Computed values

Crystal  Symmetry  Case  Method  Remark  Result
Mo  Im-3m  ruthenium on a lattice site  PBEsol on r2SCAN geometries  not checked against measurements  Ru defect formation energy (reference: elemental bulk Ru) 0.63 eV
ZnInGaO4  R3m  tantalum incorporated on the indium sublattice, with the pure elements as reservoirs  r2SCAN with HSE06 band edges  not checked against measurements  formation energy (EF = Eg/2) -4.95 eV; favored charge state for the Fermi level at the gap center 2 e
the reaction CO2* → CO* + O* on Al/Ni-terminated NiAl(110) precovered with 8.5 CO per nm²  -  0.94 nm² cell  rev-vdW-DF2  this method missed its lab check on clean surfaces' barriers; the surface itself rearranges; it binds differently on the clean surface  TS energy shift, covered minus clean surface, gas-referenced 0.80 eV
In-for-Sn substitution in a freestanding 1T-phase SnSe2 monolayer  -  -  rev-vdW-DF2  its spin or shape changed in this method; such values missed their lab check  ε(+2/+1) − Ev -0.52 eV; Ec − ε(+2/+1) 1.23 eV; (+2/+1) charge transition level relative to the vacuum level -6.69 eV
rhombohedral Sb2Te3  -  tantalum incorporated on the antimony sublattice, with the pure elements as reservoirs  r2SCAN+rVV10 with HSE06 band edges  an unsure finite-size correction; not checked against measurements  formation energy (EF = Eg/2) 0.15 eV; favored charge state for the Fermi level at the gap center 2 e
gaseous MnH(CO)3  -  name: tricarbonylhydridomanganese  ωB97X-D3(BJ)  a ground state's spin is unsure  lowest spin population on any one carbonyl ligand from Hirshfeld analysis -0.06; highest Hirshfeld spin population on one carbonyl ligand 0.02
Si27C18O45H54 supercell representing low-k OSG (SiCOH) with 2 terminal methyls per 3 Si  -  reaction Si-CH3 + HF → Si-F + CH4 of one molecule with one Si-CH3 bond, at one 1.83 Å bond picked as typical, with the attacked Si bonded to 3 O and 1 C, and the leaving C to 3 H and 1 Si at angles of 110°, 110° and 113° to the bond, in the product  r2SCAN+rVV10  the glass is a bond-switching model  Bader effective charge of the Si being attacked 3.27 e; Bader charge on the F atom of the molecule -0.85 e
α-cristobalite SiO2(101) slab bearing 4.9 single silanols (≡Si-OH) per square nanometer of surface  -  band of the O-H stretch of weakly hydrogen-bonded OH bonded to Si (one mode per cell) at the reacting site before the step O-H* + InMe3 → O-InMe2* + CH4, 1.6 nm² cell  PBEsol  not checked against measurements; rough, from few k-points  IIR per cell (in-plane, x + y) 540 km/mol
Sc3MgRu2  P4/mmm  -  HSE06  not checked against measurements  AFS (sum of spin-up and spin-down) 24.6 Å⁻²; average carrier speed at the Fermi level 5.90 ×10⁵ m/s; density of states at the Fermi level 0.540 states/(eV atom)
AlN  -  germanium incorporated on the nitrogen sublattice, net spin 1 μB at charge +4 and 2 μB at charge +3  HSE06  one charge is never the lowest (negative U); an unsure charge correction  ε(+4/+3) − Ev 0.74 eV; Ec − ε(+4/+3) 4.86 eV
one absorbed water molecule (undissociated or split into a hydroxyl pair) in an amorphous oxide with cation ratio In:Ga:Zn = 5:1:3  -  at a site beside a void where it rests at charge 0 as two hydroxyls, with O bonded to Zn at 1.93 Å, In at 2.14 Å, and O bonded to In at 2.18 Å, Zn at 2.22 Å, In at 2.25 Å, Fermi level at the conduction band minimum, against water vapour  HSE06 (relaxed in HSE06)  a learned potential made the glass; not checked against measurements, and a related check on crystals missed; without dispersion; one site in one model  defect formation energy E^f[X^q] for q = 0 -0.51 eV
gaseous Al(OAc)2  -  name: bis(acetato)aluminium  ωB97X-D3(BJ)  -  minimum center–ligand bond length r(Al–O) 1.897 angstrom; maximum Al–O distance (central atom to ligand) 1.988 angstrom; smallest O–Al–O valence angle 68 degrees; maximum bond angle θ(O-Al-O) 152 degrees
amorphous Si3N4 with surface densities of 4.3 NH2 and 4.3 NH per nm²  -  reaction N-H* + Hf(MeCp)2Me(OMe) → N-Hf(MeCp)2(OMe)* + CH4 (Hf(MeCp)2Me(OMe) = methoxo(methyl)bis(methylcyclopentadienyl)hafnium), 1.16 nm² cell  optB88-vdW//r2SCAN+rVV10  r2SCAN+rVV10 missed its lab check on barriers; its edge-sharing tetrahedra may be unusually reactive; one patch of a glass that a learned potential made; the slab has a lower form  ΔE‡ (from the adsorbed state) 1.08 eV; transition-state energy relative to the separated reactants -0.15 eV
product complex of the gas-phase protolysis Rh(C2H4)2Cp + HI → Rh(C2H4)2I + CpH  -  singlet  ωB97M-V//ωB97X-D3(BJ)  not checked against measurements  H − H(separated reactants) at 298 K -30.0 kJ/mol
the gas-phase oxidative addition RhH(CO)3 + NH3 → RhH2(NH2)(CO)3  -  -  ωB97M-V//ωB97X-D3(BJ)  this method missed its lab check on transition metals' reaction enthalpies  heat of reaction ΔH at 298 K 89.0 kJ/mol; ΔG_rxn (100 °C, 1 bar) 140.6 kJ/mol; ΔG_rxn (200 °C, 1 bar) 154.8 kJ/mol; ΔG_rxn (300 °C, 1 bar) 168.8 kJ/mol; ΔG_rxn (400 °C, 1 bar) 182.7 kJ/mol
Al  Fm-3m  Rh on Al's site at the 1/2⟨110⟩ edge dislocation, Burgers vector 1/2⟨110⟩, line along ⟨112⟩, glide plane (111), one defect per 9.8 Å of line  PBEsol  the same calculation in r2SCAN missed its lab check  defect–dislocation binding energy, positive for attraction 0.25 eV
ferroelectric Pca2_1 Hf0.5Zr0.5O2(111) film sandwiched between Mo-terminated MoN(0001) electrodes under short-circuit conditions  -  6 cation planes thick, ordered alloy, NiAs-type MoN strained to fit the film, abrupt single-domain model, polarization counted from cubic fluorite  r2SCAN+rVV10  not checked against measurements  lower principal epitaxial strain of the electrode on the film (tensile positive) -5.4 %; maximum in-plane principal strain applied to the electrode to match the film (positive for tension) -2.9 %
phosphorus–iron neutral-atom pair in isolation  -  lowest electronic state found, head-on collision, by centre-of-mass energy  scalar-relativistic PBE0  not checked against measurements  r_min at 1000 eV 0.4596 angstrom; r_min at 3000 eV 0.3046 angstrom
the aqueous cleavage of the B-O bond of B(OH)2-OSi(OH)3 (a cluster model of borosilicate glass) by H2SO4  -  3 further explicit waters, etchant at 1 mol/L, its parts already together, associative path  ωB97M-V/C-PCM//B3LYP-D4  this method missed its lab check  Gibbs free energy of the reactant complex relative to the separated reactants at 25 °C 11.4 kJ/mol; first transition-state Gibbs energy referenced to infinitely separated reactants (boron–oxygen bond formation and 2 hydrogen transfers, 25 °C) 59.6 kJ/mol; free energy of intermediate 1 (adduct) at 25 °C with respect to the separated reactants 28.1 kJ/mol; free energy of the second transition state (2 hydrogen transfers) with respect to the isolated reactants at 25 °C 48.1 kJ/mol; free energy of intermediate 2 (an adduct) with respect to the isolated reactants at 25 °C 45.4 kJ/mol; Gibbs energy ΔG of the B–O bond-breaking transition state TS3 at 25 °C referenced to infinitely separated reactants 46.4 kJ/mol
antipolar orthorhombic ZrO2 (space group Pbca) in which lanthanum and germanium substitute for 12.5% and 6.25% of the cations, respectively, and 3.12% of the oxygen sites are left empty to compensate  -  stress-free, one quasi-random Zr26La4Ge2O62 cell  r2SCAN+rVV10  the antipolar phase is strongly distorted  O effective coordination number 3.0; d_mean(O), bond length 2.118 angstrom
Pt5TlAs  P4/mmm  r2SCAN structure  PBEsol + Boltzmann transport with a constant mean free path  the same calculation in r2SCAN missed its lab check; a component's sign depends on the scattering that is assumed  low-field ordinary Hall constant at 295 K for a field applied along the a direction (positive if hole-like) -4.06 ×10⁻¹⁰ m³/C; RH (ordinary, B → 0, B ∥ c, T = 295 K, negative if electron-like) 25.2 ×10⁻¹⁰ m³/C; ordinary Hall effect (OHE) coefficient averaged over orientations at 295 K (weak field, negative for electrons) 5.68 ×10⁻¹⁰ m³/C
electron-attachment-induced fragmentation of vapor-phase GeHFCl into GeHCl⁻ and neutral F  -  -  PBE0-D3(BJ)//ωB97X-D3(BJ)  not checked against measurements  thermodynamic threshold (T = 0 K) 2.46 eV
GaP  -  zinc interstitial defect  r2SCAN  a lower state may be missing; the guest may have taken a host atom's site  number of unpaired spins in charge state 0 0.0
monoclinic HfO2  P2_1/c  oxygen monovacancy paired with titanium incorporated on the hafnium sublattice, charge 0, spin 1, on the O site with 3 Hf at a mean 2.08 Å, about C1 symmetry, nucleus: O with 4 Hf at 2.10 to 2.30 Å, 6.01 Å from the atom with the most spin  HSE06  -  Fermi contact hyperfine coupling a_iso of ¹⁷O -5.62 MHz; ¹⁷O axial hyperfine parameter b with A∥ = a + 2b -0.59 MHz; ¹⁷O quadrupole coupling constant -1.03 MHz; asymmetry parameter η 0.54; Voronoi atomic spin population ρ 0.008 electrons; s-projected spin magnetization within the atom's PAW sphere 0.001 electrons
Hf(NEtMe)4 adsorbed on bare monoclinic ZrO2(-111)  -  coverage 0.75 per nm², intact  r2SCAN+rVV10  -  shortest bond from adsorbate C to surface Zr 2.91 angstrom; shortest bond from adsorbate N to surface Zr 2.32 angstrom; shortest bond from adsorbate Hf to surface O 2.15 angstrom; shortest bond from adsorbate H to surface Zr 2.28 angstrom; largest Hf-N bond length change, adsorbed minus free molecule 0.260 angstrom; largest C-N bond length change, adsorbed minus free molecule 0.026 angstrom
an O dangling bond (backed by one Ge) near the interface of GeO2 on Ge(001)  -  5.0 Å into the amorphous GeO2 from interface 2  HISS  one site in one model; the same calculation in HSE06 missed its lab check  defect level (0/-1) above EV of germanium 0.22 eV
otherwise H-covered Si(001)-2×1  -  reaction SiF4(g) → SiF3* + F* (dissociative adsorption) at the two atoms of one dimer (bare Si and bare Si), 2.36 nm² cell  rev-vdW-DF2//r2SCAN+rVV10  r2SCAN+rVV10 missed its lab check on barriers  transition-state energy above the adsorbed reactants 0.27 eV; transition-state energy relative to the separated reactants 0.03 eV; reverse barrier height 1.91 eV; overall activation energy (maximum energy increase from any state to any later state) 0.27 eV
SiH3Br* on Si-terminated TiSi(210) (cell axes b < c < a)  -  -  detailed balance with unit sticking on optB88-vdW//rev-vdW-DF2  the same calculation in rev-vdW-DF2 missed its lab check on binding energies  log10 of the thermal desorption rate constant k_des in s⁻¹ at 200 °C 1.3; log10 of the thermal desorption rate constant k_des in s⁻¹ at 300 °C 4.0; log10 of the thermal desorption rate constant k_des in s⁻¹ at 400 °C 5.8
gallium–silver neutral-atom pair in isolation  -  lowest electronic state found, spin-unrestricted  scalar-relativistic r2SCAN  -  S² expectation value at an internuclear distance of 0.3 Å 2.01; S² expectation value at an internuclear distance of 0.35 Å 0.00; S² expectation value at an internuclear distance of 0.4 Å 0.00; S² expectation value at an internuclear distance of 0.45 Å 0.00; S² expectation value at an internuclear distance of 0.5 Å 2.01; S² expectation value at an internuclear distance of 0.6 Å 2.01
Cu  Fm-3m  kink in the B step (close-packed, with a triangular microfacet) on the (111) surface, unreconstructed, from the vicinal (9 11 5) surface with kinks 6.3 Å apart and terraces 7.3 Å wide, for the Cu atom with 10 neighbours within 3.03 Å  PBEsol  -  outward relaxation perpendicular to the vicinal surface relative to the bulk-terminated position 0.03 angstrom; mean signed deviation of bond lengths from their bulk values -0.3 %; centroid of the occupied d-projected DOS with respect to EF -2.69 eV
OH-terminated 4H-SiC(0001) (one OH per surface Si atom)  -  Hf atom (bonded to 4 O, and to 3 O of the surface) of intact adsorbed Hf(OMe)4, coverage 1.02 per nm²  r2SCAN on r2SCAN+rVV10 geometries  an idealized termination  Hf Bader charge (ground state) 2.63 e; QTAIM charge of Hf in the presence of the core hole, including the hole's charge 2.77 e; gain in QTAIM electron population of the adsorbate due to the core hole (exaggerates the charge transfer) 0.22
3-layer stack of GaS in AbbA BccB AbbA stacking  -  sites lettered from the bottom, anions in capitals  HSE06 on r2SCAN+rVV10 geometries  not checked against measurements  mean on-site electrostatic potential of layer 2 with respect to that of layer 1 (layers labeled from the bottom) -0.2 mV; mean on-site electrostatic potential of layer 3 with respect to that of layer 2 (layers labeled from the bottom) 0.2 mV